| crystal | space group | theory | remark | mixing energy relative to Sc5InN6 and Al5InN6 in the C2/m structure [meV atom⁻¹] |
|---|---|---|---|---|
| Sc3Al2InN6 | Cm, #8 | DFT-r2SCAN | doubtful | 67.32 |